Computed values

With MEAM (force field), we obtain for the (110) surface of MnFe₃Ni intermetallic (I4mm) (5.9 Å thin film) a γ_surf of 2.02 J/m^2.
Calculations on the (010) surface of cesium rubidium bromide (CsRb₄Br₅) (Immm) (10.4 Å thin film) with PET-MAD-S 1.6 (machine-learned potential) yield a γ_surf of 0.12 J/m^2.
With DFT (LDA), we obtain for the (0001) surface of MoGe2 (P6222) (9.0 Å film) (remark: doubtful: it includes the strain energy of another functional's geometry) a γ_surf of 1.74 J/m^2.
Calculations on the (100) surface of Ag₄Al₅ intermetallic (I4/mmm) (17.1 Å thin film) with DFT-r2SCAN yield a γ_surf of 0.87 J/m^2.
With vdW-DF3-opt2, we obtain for the (100) surface of Zr₃CP (Cmcm) (6.9 Å thin film) (remark: doubtful: it includes the strain energy of another functional's geometry) a γ_surf of 2.68 J/m^2.
With HSE12, we obtain for the (112̄0) surface of PtPd intermetallic (P6̄m2) (9.5 Å thin film) (remark: doubtful: it includes the strain energy of another functional's geometry) a γ_surf of 1.72 J/m^2.
With DFT-PBEsol, we obtain for the (112̄0) surface of copper chromium disulfide (R3m) (5.2 Å thin film) a γ_surf of 0.78 J/m^2.
With MEAM (force field), we obtain for the (010) surface of Mn₅FeCo₆ intermetallic (Cmmm) (6.0 Å thin film) a γ_surf of 1.83 J/m^2.
Calculations on the (112̄0) surface of CdGaSbTe (R3m) (8.8 Å thin film) with DFT-r2SCAN yield a γ_surf of 0.36 J/m^2.
With PET-MAD-S 1.6+D3(BJ) (machine-learned potential), we obtain for the (110) surface of RbK₂H₂F (I4/mmm) (11.2 Å thin film) a γ_surf of 0.25 J/m^2.
With PET-OMat-S (machine-learned potential), we obtain for the (101) surface of Mg₅Ni intermetallic (P4/mmm) (9.0 Å thin film) a γ_surf of 0.78 J/m^2.
With SCAN+rVV10, we obtain for the (100) surface of In₂AlPAs₂ (I4̄m2) (4.2 Å thin film) (remark: doubtful: it includes the strain energy of another functional's geometry) a γ_surf of 0.66 J/m^2.
Calculations on the (101) surface of YSc₄Pd₅ intermetallic (P4/mmm) (9.8 Å thin film) with DFT-PBEsol yield a γ_surf of 1.69 J/m^2.
With DFT-PBEsol, we obtain for the (110) surface of BaY₂Ag₃ intermetallic (P4/mmm) (5.2 Å thin film) a γ_surf of 0.83 J/m^2.
Calculations on the (101̄0) surface of Pd₂AuZn₆ intermetallic (P6̄2m) (12.7 Å thin film) with DFT-PBEsol yield a γ_surf of 1.31 J/m^2.
Calculations on the (010) surface of Pb4SnSe2Te3 (Cm) (6.7 Å film) with PET-OMAD-S (machine-learned potential) yield a γ_surf of 0.49 J/m^2.